r2SCAN meta-GGA run on Ba-Ag-In compound Ba2Ag3In5 (Ibam) finished: ΔHf = -0.4 eV atom⁻¹
r²SCAN+rVV10 run on Cs2KPo4Ta (I-42m) finished: ΔHf = -0.7 eV atom⁻¹
r²SCAN+rVV10 run on Ni2(m-dobdc) (C8H2Ni2O6) finished: ΔHf = -0.6 eV atom⁻¹
r²SCAN+rVV10 run on rubidium protactinium neptunium telluride (Rb4PaNp3Te8) (R-3m) finished: ΔHf = -1.4 eV atom⁻¹
r²SCAN+rVV10 run on LaHf4Se8 (R-3m) finished: ΔHf = -1.6 eV atom⁻¹
r2SCAN meta-GGA run on La-Ru-Ga compound LaRu3Ga2 (P6/mmm) finished: ΔHf = -0.4 eV atom⁻¹
r²SCAN+rVV10 run on rubidium praseodymium promethium telluride (Rb3PrPm2Te6) (C2/m) finished: ΔHf = -1.7 eV atom⁻¹
r2SCAN meta-GGA run on yttrium iron phosphide (YFe2P2) (I4/mmm) finished: ΔHf = -0.9 eV atom⁻¹
r2SCAN meta-GGA run on Cu2ZnB2O6 (P21/c) finished: ΔHf = -1.7 eV atom⁻¹
r2SCAN meta-GGA run on BaCaGa3 (Cmcm) finished: ΔHf = -0.5 eV atom⁻¹
r²SCAN+U run on nickel iron niobium oxide (Ni2FeNbO6) (R3) finished: ΔHf = -2.0 eV atom⁻¹
r2SCAN meta-GGA run on InPuO4(OH)2 (P-1) finished: ΔHf = -1.8 eV atom⁻¹
r²SCAN+rVV10 run on cesium lithium indium antimonide (Cs2LiInSb2) (Ibam) finished: ΔHf = -0.7 eV atom⁻¹
r2SCAN meta-GGA run on Ba-Au-Sn compound Ba2Au3Sn6 (P-62m) finished: ΔHf = -0.5 eV atom⁻¹
r²SCAN+U+rVV10 run on francium manganese iodide (Fr2MnI6) (Fm-3m) finished: ΔHf = -1.0 eV atom⁻¹
r²SCAN+rVV10 run on La-Ni-Bi compound LaNiBi2 (P4/nmm) finished: ΔHf = -0.6 eV atom⁻¹
r2SCAN meta-GGA run on Y-Pd-Al compound Y4Pd3Al (Pmm2) finished: ΔHf = -0.8 eV atom⁻¹
r²SCAN+rVV10 run on TlSr2PuBr8 (P2/m) finished: ΔHf = -1.9 eV atom⁻¹
r²SCAN+rVV10 run on Ba-Ca-Bi compound BaCa2Bi2 (P-3m1) finished: ΔHf = -1.1 eV atom⁻¹
r²SCAN+U run on iron aluminum chromium oxide (FeAlCrO4) (C2/c) finished: ΔHf = -2.5 eV atom⁻¹
r2SCAN meta-GGA run on Fe-Ga compound Fe2Ga9 (P21/c) finished: ΔHf = 0.0 eV atom⁻¹
r2SCAN meta-GGA run on La-Rh-Al compound La2RhAl3 (R-3m) finished: ΔHf = -0.7 eV atom⁻¹
r²SCAN+rVV10 run on lithium lead lanthanum selenide (LiPbLaSe3) (P21/m) finished: ΔHf = -1.5 eV atom⁻¹
r²SCAN+rVV10 run on C13H10N4O (P-1) finished: ΔHf = 0.0 eV atom⁻¹